Simulation summary

cobalt on the boron site in freestanding monolayer h-BN by HSE06 (remark: depends on the cell's size; a hybrid suits the metal reservoir poorly; not checked against measurements) -> E_f(q=0) relative to hcp Co and α-B 6.10 eV
TaN [P6̄m2], vanadium on the Ta site, Δμ_i ≤ 0 and vacancy E_f ≥ 0 as the only bounds on the rich limits, no limits from other compounds by RPBE on r2SCAN geometries (remark: not checked against measurements) -> defect formation energy of dissolved V, Ta-rich chemical potentials, bulk V reference 0.19 eV, defect formation energy of dissolved V, N-rich chemical potentials, bulk V reference -1.70 eV
amorphous Al₂O₃ with 7.2 F atoms/nm², intact adsorbed GaEt3, adsorbate coverage of 0.90 per nm² by r2SCAN on r2SCAN+rVV10 geometries (remark: one small patch, and a learned potential made the glass; the surface is metastable, as it has a lower form; a bond of the surface opens) -> change in the vacuum energy level from the adsorbate-free to the adsorbate-covered surface -0.86 eV
antipolar orthorhombic Pbca HfO₂ with cation fractions of 6.25% silicon and 6.25% titanium, fully relaxed, single Hf₂₈Si₂Ti₂O₆₄ SQS by GGA-PBEsol (remark: not checked against measurements) -> minimum pseudocubic lattice parameter 4.948 Å, intermediate axis length of the pseudocubic unit cell 5.033 Å, largest pseudocubic lattice parameter 5.167 Å
amorphous indium gallium zinc oxide with an atomic ratio of In:Ga:Zn = 1:2:1, Zn atom (bonded to 4 O; 2.84 Å from the defect) at interstitial H (charge +1; as a hydroxyl; nearest metals Zn at 2.4 Å, Ga at 2.5 Å, In at 2.7 Å, Zn at 2.8 Å and Zn at 2.9 Å) by HSE06 on r2SCAN geometries (remark: such values missed their lab check; a learned potential made the glass) -> zinc-67 quadrupolar coupling C_Q -24.3 MHz
two-layer HfSSe on HfS₂ heterostructure in the AbC CaB stacking, with S-Hf-Se sequence from the bottom in the top layer, anion positions in capital letters, lowest plane first, strained to remove the lattice mismatch by rev-vdW-DF2 (remark: not checked against measurements; sensitive to the choice of valence shells) -> bilayer energy minus that of the AbC AbC stacking sequence 74.51 meV per unit cell, vdW gap d_vdW (atomic plane to atomic plane) 3.489 Å
the reaction HI* → H* + I* on Mo(110) precovered with 4.5 N(CH3)2 per nm², 1.12 nm² cell by r2SCAN+rVV10//rev-vdW-DF2 (remark: the same calculation in rev-vdW-DF2 missed its lab check on clean surfaces' barriers; the layer rearranges into a higher form than its reference, and a lower one may exist; the saddle is mainly another motion than the bond's breaking) -> activation energy (E_a) relative to the adsorbed reactant state 0.26 eV, activation energy of the reverse reaction from the separately adsorbed products 2.90 eV
amorphous oxide of In and Ga in the atomic ratio 1:1, hydroxyl's H at interstitial H (charge +1) by LAK on r2SCAN geometries (remark: such values missed their lab check, which had only other elements; a learned potential made the glass; some sites include a lasting rearrangement of the glass) -> ²H nuclear quadrupole coupling constant C_Q (mean absolute value, 32 sites) 0.220 MHz, ²H nuclear quadrupole coupling constant C_Q (absolute value, minimum over 32 sites) 0.047 MHz, max abs(C_Q) for ²H over 32 sites 0.298 MHz, spread (1 s.d.) in the absolute value of the nuclear quadrupole coupling constant C_Q of ²H among 32 sites 0.059 MHz, mean absolute value of C_Q(H-2) over the 5 sites where its O neighbour is bonded to 2 In 0.251 MHz, average absolute value of C_Q(²H) across the 9 O–H sites whose O has 2 In and 1 Ga bonded neighbors 0.207 MHz
amorphous indium gallium zinc oxide with an atomic ratio of In:Ga:Zn = 2:1:1, O atom (bonded to 2 In and 2 Ga; to 2 In, 2 Ga and 1 Zn without the defect; 3.79 Å from the defect) at an O vacancy with one H 2.1 Å away (charge -1; as H on metal; the missing O was bonded to 2 Ga and 1 Zn; the metals nearest to the vacant site are Ga at 1.6 Å, Zn at 1.9 Å, Ga at 1.9 Å, Ga at 2.7 Å and Zn at 3.4 Å) by HSE06 on r2SCAN geometries (remark: such values missed their lab check; a learned potential made the glass; it may ionize in a larger cell; metals trap two of the electrons, and in HSE06 such forms are almost never as stable as charge +1; the sign means little, as η is near 1) -> ¹⁷O C_Q -3.05 MHz
single H substituting for one O in amorphous In–W oxide of composition In:W = 14:1, avg. over sites by HISS (remark: a learned potential made the glass; not checked against measurements; leaves out levels buried in the valence band, so may be too shallow; some of its traps are shallow in r2SCAN, and may ionise in a larger cell) -> occupied KS defect level relative to the CBM, charge state -1 -1.06 eV
β-Ga₂O₃, vacancy-mediated S diffusion on the O sublattice, path: the lowest for long-range travel along one line, charge 0 by r²SCAN (remark: a rival form or path lies close; a doubtful electronic state; not checked against measurements) -> lowest eigenvalue of the saddle-point elastic dipole tensor relative to the orientation-averaged ground state (positive for lattice expansion) 0.4 eV, intermediate principal component of the activation elastic dipole, saddle point minus orientation-averaged ground state (positive if it expands the crystal) 5.5 eV, largest principal value of the saddle-point elastic dipole tensor relative to the orientationally averaged ground-state dipole tensor (positive for lattice expansion) 14.3 eV
diamond cubic Si [Fd-3m], Sb on Si's site next to Te on Si's site, charge 0, spin 1/2, about C3v symmetry, nucleus: Si with 4 Si at 2.36 Å, 4.46 Å from the atom with the most spin, mean of 3 alike by DD-PBE0 on HSE06 geometries (remark: the cell is far too small for this state; the isotropic part lacks core polarization) -> A_iso(²⁹Si) -21.9 MHz, A_dip(²⁹Si) (A∥ = A_iso + 2A_dip) 0.11 MHz
RuAl [Pm-3m], H-O pair (interstitial H and interstitial O), CsCl type structure, 108-site supercell, 2.30 Å apart, sharing 1 host neighbour, H beside 2 Ru and 2 Al, O beside 2 Al and 2 Ru by r²SCAN (remark: not checked against measurements) -> binding energy of the complex (positive if association is favoured) 0.024 eV
diamond (111) face with all top-layer carbon atoms singly terminated by hydrogen, band of the antisymmetric Si-C stretch of CH3 bonded to Si (2 modes per cell) at the reacting site after the step C-H* + SiMe3(NMe2) → C-SiMe3* + HNMe2, A_cell = 0.9 nm² by r2SCAN+rVV10 (remark: not checked against measurements; the product may have lower forms) -> infrared intensity I_⊥ (per cell, field perpendicular to the surface plane) 0.0 km/mol
MoP [P6̄m2], free-standing 3.02 nm thick (0001) film, 19 atomic planes, Mo termination on each side, ordered O adsorption on the top surface at 5.5 atoms nm⁻² by r²SCAN (remark: not checked against measurements) -> energy of adsorption per oxygen atom from 1/2 O₂, negative when bound, neglecting zero-point vibrations -4.30 eV
bare Ir(111) slab, surface Ir atom (bonded to 9 Ir, and to Cl and W of the adsorbate; 0.1 Å above the adsorbate-free surface's top heavy atom) beside intact adsorbed WOCl4, adsorbate coverage of 0.98 per nm² by r2SCAN+rVV10 (remark: partly dissociated, with a bond stretched by over 18%; at best metastable, as a reacted form is lower) -> shortest Ir-Ir bond distance 2.70 Å, maximum Ir–Ir bond length 2.80 Å, Ir(surface)-Cl(adsorbate) bond distance 2.41 Å, Ir(surface)-W(adsorbate) bond distance 2.86 Å